{"formula": "polar orthorhombic (Pca21) ZrO2 with Tm on 6.25% of the cation sites and compensating vacancies on 1.56% of the O sites", "case": "stress-free, one quasi-random Zr30Tm2O63 cell", "xc": "DFT (PBEsol)", "mean static relative permittivity at constant strain": 26.3, "static k value along the long a-axis at fixed strain": 22.3, "static relative permittivity ε_r along the b axis at constant strain": 28.1, "static dielectric tensor component ε_33 at fixed strain, with 3 along the polar axis c": 28.6}
{"formula": "perovskite-structured NaTaO3", "case": "(110) film at -2% biaxial strain, space group Pnma, pseudocubic axes a ≤ b, single domain at 0 K and fixed strain", "xc": "DFT-LDA", "remark": "the same calculation in r2SCAN+rVV10 missed its lab check; the soft mode is very sensitive to the pseudopotentials", "⟨ε_s⟩": 92.7, "out-of-plane static dielectric constant": 137, "a-axis static dielectric constant": 112, "static permittivity ε_b": 112, "static dielectric tensor component ε_cc": 54.2}
{"formula": "perovskite SrZrO3 with 1 Mg substituting for Zr and 1 O vacancy per 8 formula units", "case": "lowest arrangement found, stress-free, space group P1, pseudocubic axes a ≤ b ≤ c, single domain at 0 K and fixed strain", "xc": "r2SCAN+rVV10 with PBEsol's Born charges and ε∞", "remark": "this method missed its lab check", "⟨ε_s⟩": 29.1, "a-axis static dielectric constant": 32.4, "static permittivity ε_b": 27.6, "static dielectric tensor component ε_cc": 27.2}
{"formula": "anatase TiO2 supercell of 16 formula units with 1 Mg and 2 Sb substituting for Ti", "case": "lowest arrangement found, stress-free, space group C2, the ideal anatase cell's axes a ≤ b, single domain at 0 K and fixed strain", "xc": "r2SCAN+rVV10 with PBEsol's Born charges and ε∞", "remark": "this method missed its lab check", "⟨ε_s⟩": 37.4, "a-axis static dielectric constant": 45.0, "static permittivity ε_b": 45.0, "static dielectric tensor component ε_cc": 22.2}
{"formula": "tetragonal (P42/nmc) ZrO2 with Y on 3.12% of the cation sites and H on 1.56% of the anion sites", "case": "stress-free, one quasi-random Zr31YO63H cell", "xc": "DFT-LDA", "remark": "the same calculation in r2SCAN+rVV10 missed its lab check", "mean static relative permittivity at constant strain": 39.4, "smallest principal component of the clamped static dielectric tensor": 20.5, "middle principal static relative permittivity at fixed strain": 48.4, "largest principal static dielectric constant at fixed strain": 49.2}
{"formula": "polar orthorhombic (Pca21) ZrO2 with Y on 6.25% of the cation sites and Mo on 3.12% of the cation sites", "case": "stress-free, one quasi-random Zr29Y2MoO64 cell", "xc": "r2SCAN+rVV10", "mean static relative permittivity at constant strain": 26.5, "static k value along the long a-axis at fixed strain": 22.0, "static relative permittivity ε_r along the b axis at constant strain": 28.6, "static dielectric tensor component ε_33 at fixed strain, with 3 along the polar axis c": 29.0}
{"formula": "P21/c ZrO2 with 6.25% of the cations replaced by Ca, charge-balanced by O vacancies at 3.12% site concentration", "case": "clamped to the polar phase's (001) plane at 0% biaxial strain, in its own lowest orientation, one quasi-random Zr30Ca2O62 cell", "xc": "DFT (PBEsol)", "remark": "not checked against measurements", "mean static relative permittivity at constant strain": 19.8, "static ε^S_33 in the film frame, long axis along the normal and twofold axis in the plane": 17.0, "average high-frequency dielectric constant ε_∞": 5.15, "smallest principal component of the clamped static dielectric tensor": 16.9, "middle principal static relative permittivity at fixed strain": 20.9, "largest principal static dielectric constant at fixed strain": 21.5}
{"formula": "monoclinic (P21/c) HfO2 with Ce on 12.5% of the cation sites", "case": "clamped to the polar phase's (001) plane at -2% biaxial strain, in its own lowest orientation, one quasi-random Hf28Ce4O64 cell", "xc": "r2SCAN+rVV10", "remark": "not checked against measurements; the monoclinic phase is strongly distorted", "mean static relative permittivity at constant strain": 19.9, "static ε^S_33 in the film frame, long axis along the normal and twofold axis in the plane": 17.7, "average high-frequency dielectric constant ε_∞": 4.84, "smallest principal component of the clamped static dielectric tensor": 17.3, "middle principal static relative permittivity at fixed strain": 18.7, "largest principal static dielectric constant at fixed strain": 23.7}
{"formula": "P21/c Hf0.5Zr0.5O2 with 6.25% of the cations replaced by Tb, charge-balanced by O vacancies at 1.56% site concentration", "case": "stress-free, one quasi-random Hf15Zr15Tb2O63 cell", "xc": "HSE06 hybrid DFT", "mean static relative permittivity at constant strain": 17.9, "smallest principal component of the clamped static dielectric tensor": 15.5, "middle principal static relative permittivity at fixed strain": 18.4, "largest principal static dielectric constant at fixed strain": 19.9}
{"formula": "HfO2, tetragonal, S.G. P42/nmc, cation sites 6.25% Al and 3.12% W", "case": "stress-free, one quasi-random Hf29Al2WO64 cell", "xc": "DFT (PBEsol)", "remark": "the same calculation in r2SCAN+rVV10 missed its lab check; the tetragonal cell is distorted, and is tetragonal only on average", "mean static relative permittivity at constant strain": 26.8, "smallest principal component of the clamped static dielectric tensor": 17.5, "middle principal static relative permittivity at fixed strain": 28.9, "largest principal static dielectric constant at fixed strain": 34.0}
{"formula": "HfO2, tetragonal, S.G. P42/nmc, cation sites 3.12% Ca and 3.12% Mo", "case": "stress-free, one quasi-random Hf30CaMoO64 cell", "xc": "DFT-LDA", "remark": "the same calculation in r2SCAN+rVV10 missed its lab check; linear only in small fields", "mean static relative permittivity at constant strain": 45.5, "smallest principal component of the clamped static dielectric tensor": 20.9, "middle principal static relative permittivity at fixed strain": 50.1, "largest principal static dielectric constant at fixed strain": 65.4}
{"formula": "Ge-Sn co-doped m-ZrO2 (P21/c), 3.12 cat% Ge and 3.12 cat% Sn", "case": "stress-free, one quasi-random Zr30GeSnO64 cell", "xc": "DFT (PBEsol)", "mean static relative permittivity at constant strain": 20.5, "smallest principal component of the clamped static dielectric tensor": 17.0, "middle principal static relative permittivity at fixed strain": 21.0, "largest principal static dielectric constant at fixed strain": 23.5}